Calculated properties

| Compound | Symmetry | System | Method | Remark | Result |
|---|---|---|---|---|---|
| palladium monotelluride | Fm-3m | - | MS2 | - | density of states within about 0.2 eV of the Fermi level 0.575 states/eV per atom; mean Fermi velocity 9.913 10⁵ m/s; energy relative to the P63/mmc structure 81.22 meV/atom |
| C6H4Br2O2Te | Pc | - | r2SCAN+D3(BJ) | - | mean electron mass 1.80 electron masses |
| Cd4SSeTe2 | I-42m | - | rVV10 | - | volume 32 Å³ per atom |
| LaPtAs | I41md | - | hybrid DFT (HSE06) | - | elastic constant C33 218.4 GPa; elastic constant C44 37.83 GPa; Poisson's ratio (Hill average) 0.326; longitudinal speed of sound in a polycrystal 4.188 km/s; transverse speed of sound in a polycrystal 2.126 km/s; elastic Debye temperature 251.1 K |
| Au3Ba2O6Y | P4/mmm | - | DFT-PBEsol | - | energy of formation -1.6 eV per atom |
| NaSrSb | P63/mmc | +1% uniaxial strain along [1-100] | AM05 | - | energy relative to the unstrained cell 0.157 meV/atom; uniaxial stress, positive in tension 0.178 GPa |
| InAl4NAs4 | Imm2 | - | DFT (r2SCAN) | - | density 4.262 g/cm³; mean distance to the nearest neighbour 2.258 Å; lattice constant a 3.934 Å; lattice constant b 19.40 Å; lattice constant c 5.476 Å; mean distance from the In site to its 4 nearest neighbours 2.475 Å |
| NaAc2RuSe6 | Fm-3m | - | PET-OMat-S (machine-learned potential) | not the ground state | volume 26 Å³ per atom |
| GeS7SeSn3 | R3m | keeping the HfSn3S7Se lattice | hybrid DFT (HSE06) | - | calculated smallest direct gap 1.654 eV |
| Ga3PAs2 | I-4m2 | on the lattice of In3PAs2 | PET-OMat-S (machine-learned potential) | - | shear modulus (Hill average) 28.62 GPa; Young's modulus (Hill average) 55.46 GPa; elastic constant C11 56.52 GPa; elastic constant C12 -5.11 GPa; elastic constant C13 0.57 GPa; elastic constant C33 51.51 GPa |
| CuIn3La3Pt2 | P-62m | - | DFT-PBEsol | - | calculated band gap 0.0 eV |
| F8HfSn2 | C2/m | (001)-plane biaxial strain: +0.75% | rev-vdW-DF2 | - | volume 17 Å³ per atom |